Calculated properties

## TiO<sub>2</sub> (anatase, 12 f.u.) with 2 of the Ti sites occupied by Gd and 1 of the O sites vacant, minimum-energy configuration among those examined, no residual stress, sp. gr. P1, anatase parent-cell axes (a ≤ b), monodomain at constant strain and 0 K
LDA results
remark: the same calculation in r2SCAN+rVV10 missed its lab check; the anatase cell is partly reconstructed
average static permittivity ⟨ε<sub>s</sub>⟩: 26.3
static k-value in the a direction: 23.8
static dielectric tensor component ε<sub>bb</sub>: 28.0
static permittivity ε<sub>c</sub>: 27.2

## anatase cell of 16 TiO<sub>2</sub> units with 1 Al and 1 Ta occupying Ti positions, lowest arrangement found, stress-free, space group Pmm2, the ideal anatase cell's axes a ≤ b, single domain at 0 K and fixed strain
LDA results
remark: the same calculation in r2SCAN+rVV10 missed its lab check
average static permittivity ⟨ε<sub>s</sub>⟩: 38.7
static k-value in the a direction: 44.9
static dielectric tensor component ε<sub>bb</sub>: 46.4
static permittivity ε<sub>c</sub>: 24.7

## Sc/Ta co-substituted Pca2₁ Hf<sub>0.5</sub>Zr<sub>0.5</sub>O<sub>2</sub> (Sc on 3.12% of cation sites, Ta on 3.12% of cation sites), stress-free, Hf<sub>15</sub>Zr<sub>15</sub>ScTaO<sub>64</sub> SQS supercell, one configuration
r2SCAN+rVV10 results
⟨ε^S⟩, static relative permittivity: 23.1
κ along the long axis a (static, fixed strain): 20.3
static dielectric constant along b at fixed strain: 25.0
static dielectric constant parallel to the polarization axis c at constant strain: 24.0

## tetragonal (P42/nmc) phase of Hf<sub>0.5</sub>Zr<sub>0.5</sub>O<sub>2</sub> doped with Sr on 6.25% of cation sites, with 3.12% of the O sites vacant for charge compensation, film constrained in plane to the (111) net of the polar phase, biaxially strained by -2%, own lowest-energy orientation, alloy modeled by one Hf<sub>15</sub>Zr<sub>15</sub>Sr<sub>2</sub>O<sub>62</sub> SQS
r²SCAN results
remark: the same calculation in r2SCAN+rVV10 missed its lab check; the tetragonal cell is distorted, and is tetragonal only on average
⟨ε^S⟩, static relative permittivity: 27.4
static permittivity normal to the film at fixed strain, with its fourfold axis at about 55° to the film's normal: 28.1
minimum principal value of the static relative permittivity tensor at fixed strain: 25.3
intermediate principal static dielectric constant at constant strain: 27.4
largest principal static relative permittivity ε^S: 29.5

## Al/Ta co-substituted Pca2₁ ZrO<sub>2</sub> (Al on 6.25% of cation sites, Ta on 6.25% of cation sites), stress-free, Zr<sub>28</sub>Al<sub>2</sub>Ta<sub>2</sub>O<sub>64</sub> SQS supercell, one configuration
LDA results
⟨ε^S⟩, static relative permittivity: 25.1
κ along the long axis a (static, fixed strain): 20.7
static dielectric constant along b at fixed strain: 27.1
static dielectric constant parallel to the polarization axis c at constant strain: 27.4

## anatase TiO2 with 2 Hf for Ti in 8 formula units, one quasi-random cell, stress-free, space group C2/m, the ideal anatase cell's axes a ≤ b, single domain at 0 K and fixed strain
r2SCAN+rVV10 with PBEsol's Born charges and ε∞ results
remark: this method missed its lab check; functionals give different space groups
average static permittivity ⟨ε<sub>s</sub>⟩: 55.0
static k-value in the a direction: 92.7
static dielectric tensor component ε<sub>bb</sub>: 49.4
static permittivity ε<sub>c</sub>: 22.8

## Ca-doped m-HfO<sub>2</sub> (P21/c), 3.12 cat% Ca, with 1.56% compensating O vacancies, stress-free, Hf<sub>31</sub>CaO<sub>63</sub> SQS supercell, one configuration
r2SCAN+rVV10 results
⟨ε^S⟩, static relative permittivity: 17.1
minimum principal value of the static relative permittivity tensor at fixed strain: 14.2
intermediate principal static dielectric constant at constant strain: 17.9
largest principal static relative permittivity ε^S: 19.2

## anatase-type TiO<sub>2</sub>–SiO<sub>2</sub> superlattice with (001) stacking, 3 and 1 cation planes in turn, stress-free, space group C2, the ideal anatase cell's axes a ≤ b, single domain at 0 K and fixed strain
PBEsol results
remark: the same calculation in r2SCAN+rVV10 missed its lab check
average static permittivity ⟨ε<sub>s</sub>⟩: 20.0
ε<sub>⊥</sub>(ω = 0) normal to the layers: 15.1
static k-value in the a direction: 22.4
static dielectric tensor component ε<sub>bb</sub>: 22.4
static permittivity ε<sub>c</sub>: 15.2

## polar o-HfO<sub>2</sub> with 6.25% of the cations replaced by Gd and 1.56% of the O sites left vacant as compensation, film orientation (001), -2% biaxial strain, Hf<sub>30</sub>Gd<sub>2</sub>O<sub>63</sub> simulation cell, one quasi-random structure
PBEsol results
remark: not checked against measurements
⟨ε^S⟩, static relative permittivity: 21.2
static dielectric constant normal to the film at fixed strain: 22.7
tr(ε<sub>∞</sub>)/3: 5.10
κ along the long axis a (static, fixed strain): 18.6
static dielectric constant along b at fixed strain: 22.2
static dielectric constant parallel to the polarization axis c at constant strain: 22.7

## rutile-phase TiO<sub>2</sub> containing 2 Bi in place of Ti and 1 vacant O site per 16 formula units, single-domain Cm phase, lowest-energy configuration sampled, clamped at its stress-free lattice, 0 K, parent rutile axes ordered a ≤ b
PBEsol results
remark: the same calculation in r2SCAN+rVV10 missed its lab check; the rutile cell can't hold a distortion that may lower it; the cell is polar, so this may be a frozen ferroelectric's response; undoped rutile TiO2 comes out much too soft
average static permittivity ⟨ε<sub>s</sub>⟩: 177
static k-value in the a direction: 170
static dielectric tensor component ε<sub>bb</sub>: 170
static permittivity ε<sub>c</sub>: 191

## monoclinic (P21/c) ZrO2 with La on 12.5% of the cation sites and compensating vacancies on 3.12% of the O sites, with the dopants clustered on neighbouring sites, no applied stress or strain, modeled with a Zr<sub>28</sub>La<sub>4</sub>O<sub>62</sub> cell
r²SCAN results
remark: a more distorted form of the stress-free monoclinic phase is lower
⟨ε^S⟩, static relative permittivity: 24.8
minimum principal value of the static relative permittivity tensor at fixed strain: 21.0
intermediate principal static dielectric constant at constant strain: 24.0
largest principal static relative permittivity ε^S: 29.5

## In-doped rutile TiO<sub>2</sub> with 4 In replacing Ti and 2 O vacancies per 8 formula units, lowest arrangement found, stress-free, space group Imma, the ideal rutile cell's axes a ≤ b, single domain at 0 K and fixed strain
r2SCAN+rVV10 with PBEsol's Born charges and ε∞ results
remark: this method missed its lab check; the rutile cell is probably only metastable; undoped rutile TiO2 comes out much too soft
average static permittivity ⟨ε<sub>s</sub>⟩: 18.6
static k-value in the a direction: 14.9
static dielectric tensor component ε<sub>bb</sub>: 14.9
static permittivity ε<sub>c</sub>: 25.8